Calculated properties

Calculations on Ti3SnO8 (space group P2, No. 3) with DFT (r2SCAN) yield a Bader volume averaged over Ti sites of 7.0 Å3, a Bader volume averaged over Sn sites of 9.7 Å3 and a Bader volume averaged over O sites of 12.1 Å3.
Calculations on SrNi2Ga9 (space group P6/mmm, No. 191) with DFT (r2SCAN) yield a Vzz at the Sr nucleus of -0.47 ×10²¹ V/m², a (Vxx − Vyy)/Vzz at the Sr site of 0.00, a size of the Sr NMR quadrupolar coupling CQ of 3.45 MHz, a max. NQR freq. (Sr) of 0.575 MHz, a Vzz at the Ni nucleus of -1.31 ×10²¹ V/m² and a (Vxx − Vyy)/Vzz at the Ni site of 0.00.
Calculations on Cu2AgGa2 (space group Cmmm, No. 65) with DFT (r2SCAN) yield a Bader volume averaged over Cu sites of 12.6 Å3, a Bader volume averaged over Ag sites of 19.1 Å3 and a Bader volume averaged over Ga sites of 15.8 Å3.
With DFT (r2SCAN), we obtain for ScFe2Pt9 (space group P4/mmm, No. 123) a number of electrons in occupied 3d states per Sc atom of 1.9, an occupied Sc 3d band center relative to the Fermi level of -3.20 eV, a number of electrons in occupied 3d states per Fe atom of 6.3, an occupied Fe 3d band center relative to the Fermi level of -4.24 eV, a number of electrons in occupied 5d states per Pt atom of 9.0 and an occupied Pt 5d band center relative to the Fermi level of -3.58 eV.